non-SCC DFTB (tight binding) gives SiO2 (I-4m2) ((100)-plane biaxial strain: -0.75%) an energy relative to the unstrained cell of 0.829 meV/atom and a mean in-plane stress, positive in tension of -0.887 GPa.
rev-vdW-DF2 gives Hf2ZrTiSe8 (P-3m1) ((0001)-plane biaxial strain: +2.4%) an energy relative to the unstrained cell of 10.32 meV/atom and a mean in-plane stress, positive in tension of 2.873 GPa.
RPBE gives rock-salt AgCl ((110)-plane biaxial strain: -3%) an energy relative to the unstrained cell of 4.318 meV/atom and a mean in-plane stress, positive in tension of -0.855 GPa.
PBEsol+D3(BJ) gives MgZnO2 (P3m1) ((0001)-plane biaxial strain: -1.5%) an energy relative to the unstrained cell of 3.219 meV/atom and a mean in-plane stress, positive in tension of -3.027 GPa.
LDA predicts that TiOHCl (Pmm2) ((001)-plane biaxial strain: +0.8%) (remark: doubtful) has an energy relative to the unstrained cell of 1.158 meV/atom and a mean in-plane stress, positive in tension of 2.005 GPa.
PBEsol predicts that ScGaAl2N4 (Pm) ((010)-plane biaxial strain: +1.5%) has an energy relative to the unstrained cell of 5.394 meV/atom and a mean in-plane stress, positive in tension of 4.979 GPa.
SevenNet-l3i5 (machine-learned potential) predicts that a sheet of GeBiSbTe4 (+3% uniaxial strain along a shortest lattice vector, other dimensions held) has an energy relative to the unstrained cell of 3.663 meV/atom and a uniaxial stress, positive in tension of 1.668 N/m.
SevenNet-l3i5 (machine-learned potential) predicts that Ca2SnTeO6 (C2/m) ((001)-plane biaxial strain: +1%) has an energy relative to the unstrained cell of 1.610 meV/atom and a mean in-plane stress, positive in tension of 1.875 GPa.
PBE gives Hg4MgSeTe4 (I-4) (uniaxially strained by +1.5% along [110]) an energy relative to the unstrained cell of 0.615 meV/atom and a uniaxial stress, positive in tension of 0.417 GPa.
PET-OMat-S+D3(BJ) (machine-learned potential) predicts that Sb2SeTe2 (R3m) (+2% uniaxial deformation along [11-20], cell otherwise fixed) has an energy relative to the unstrained cell of 2.135 meV/atom and a uniaxial stress, positive in tension of 1.146 GPa.
LDA gives MgBi2TiO6 (R3) (-1.6% biaxial strain in the (0001) plane) an energy relative to the unstrained cell of 6.829 meV/atom and a mean in-plane stress, positive in tension of -5.469 GPa.
PBEsol gives HfZr2TiO8 (P-42m) (uniaxially strained by +1.5% along [001]) an energy relative to the unstrained cell of 2.177 meV/atom and a uniaxial stress, positive in tension of 4.450 GPa.
PET-OMAD-S (machine-learned potential) gives an atomically thin sheet of SnPt4Se10 (biaxial in-plane strain ε = +2%) an energy relative to the unstrained cell of 7.181 meV/atom and a mean in-plane stress, positive in tension of 1.403 N/m.
MACE-MPA-0 (machine-learned potential) predicts that Sc2InGaO6 (R3) ((10-10)-plane biaxial strain: -0.75%) has an energy relative to the unstrained cell of 1.101 meV/atom and a mean in-plane stress, positive in tension of -1.992 GPa.
LAK predicts that Ga3AlN4 (P3m1) (uniaxially strained by +1.6% along [0001]) has an energy relative to the unstrained cell of 3.027 meV/atom and a uniaxial stress, positive in tension of 5.473 GPa.
PET-OMat-S (machine-learned potential) gives an atomically thin sheet of PtSe2 (uniaxial ΔL/L0 = -1.2% along the in-plane direction orthogonal to a shortest lattice vector) an energy relative to the unstrained cell of 0.982 meV/atom and a uniaxial stress, positive in tension of -0.649 N/m.